Computed values

[r2SCAN meta-GGA] Ac2S3 in No. 167: theoretical density = 5.56 g/cc, energy relative to the most stable decomposition products = 72 meV per atom, cohesive energy of the solid = 5.65 eV atom⁻¹ [measured: Ac2S3 (bcc, I-43d): density 6.75 g/cm³]
[r2SCAN meta-GGA] Eu2SiO4 in P21/c, (001) surface: E_vac − EF = 2.66 eV
[r2SCAN meta-GGA] ZnBeO2 in No. 122: volume per atom = 9.0 A^3/atom
[r2SCAN meta-GGA] Co5Ru in No. 38: net magnetic moment μ = 1.57 μB/atom
[r2SCAN, from the Fermi surface] Au2Cd3 in No. 139: mean plasma frequency = 8.20 eV
[r2SCAN meta-GGA] Sc2Rh12P7 in No. 174: formation enthalpy = -0.96 eV atom⁻¹
[r2SCAN meta-GGA] Y2Si in No. 63: net magnetic moment μ = 0.00 μB/atom
[r2SCAN meta-GGA] Ni8GeSi7 in P-1: theoretical density = 6.35 g/cc, energy relative to the most stable decomposition products = 12 meV per atom, cohesive energy of the solid = 5.06 eV atom⁻¹, density of states at the Fermi level = 0.26 per eV per atom
[a fit to the RPA's screening (on r2SCAN's bands)] pseudobrookite-type Ga2TiO5: range-separation parameter μ = 1.40 Å⁻¹
[Boltzmann equation in r2SCAN] trirutile-type MgTa2O6: coherence fraction κC/(κP + κC) at 300 K from r2SCAN BTE calculations = 8.10 %, ratio of κL in the most conductive direction to that in the least conductive at 300 K (Boltzmann transport, r²SCAN) = 1.13, lowest directional κL at 300 K (r2SCAN) = 6.26 W m⁻¹ K⁻¹, average phonon linewidth-to-frequency ratio at 300 K from the Boltzmann transport equation with r2SCAN = 3.10 %, average lattice thermal conductivity at 300 K from the Boltzmann transport equation with r2SCAN = 6.78 W m⁻¹ K⁻¹
[optB86b-vdW] CuNbTe2 in P21/m: volume per atom = 22.3 A^3/atom
[r2SCAN meta-GGA] BeZnSi2P4 in No. 121, (211) surface: E_surf = 1.16 J m-2
[Boltzmann equation in r2SCAN+rVV10] Zn4TeSe3 in No. 215: coherence fraction κC/(κP + κC) at 300 K from r2SCAN BTE calculations = 2.00 %, ratio of κL in the most conductive direction to that in the least conductive at 300 K (Boltzmann transport, r²SCAN) = 1.00, κ_lat along the lowest-conductivity axis (T = 300 K, BTE, r²SCAN) = 13.95 W m⁻¹ K⁻¹, average phonon linewidth-to-frequency ratio at 300 K from the Boltzmann transport equation with r2SCAN = 1.10 %, average lattice thermal conductivity at 300 K from the Boltzmann transport equation with r2SCAN = 13.95 W m⁻¹ K⁻¹, average lattice thermal conductivity at 300 K for a grain size of 20 nm (r2SCAN+rVV10) = 3.18 W m⁻¹ K⁻¹
[r2SCAN+rVV10] Sr3Al2P4 in No. 15: compression modulus = 57 GPa
[DD-r2SCANH with spin-orbit coupling] Mg3ZnSe4 in No. 215: smallest vertical gap relative to the band gap Eg, both from DD-r2SCANH = 0.00 eV
[r2SCAN meta-GGA] Cu3Au-type TiPt3: spin polarization P of the electric current (P < 0 for minority spin) = 0.00 %, minimum directional plasma frequency = 2.46 eV, ħω_p (largest principal component) = 2.46 eV, product of bulk resistivity and electron mean free path = 36.5 10⁻¹⁶ Ω m², ρλ along the best axis = 36.5 10⁻¹⁶ Ω m², resistivity × electron MFP, worst axis = 36.5 10⁻¹⁶ Ω m²